DFT results

Calculations on Re incorporated on the C sublattice in 4H-silicon carbide (4H polytype, Re displaced from the quasi-cubic C site, q = +3) with r2SCAN yield an interatomic distance between Re and the closest of the carbon atoms neighboring it or its unrelaxed position of 2.26 Å, a Re–C stretching force constant for the nearest C among the neighbors of Re and of its initial site of 7.9 eV/Å², an interatomic distance from Re to each of its 2 nearest Si among the neighbours of Re and of its original site of 2.29 Å, a k_stretch(Re–Si) for the 2 nearest Si neighbouring Re or its starting site of 14.6 eV/Å², a 3rd shortest Re–Si distance, counting neighbors of Re and of its unrelaxed position of 2.33 Å and a Re–Si stretching force constant for the 3rd nearest Si among the neighbors of Re and of its initial site of 12.9 eV/Å².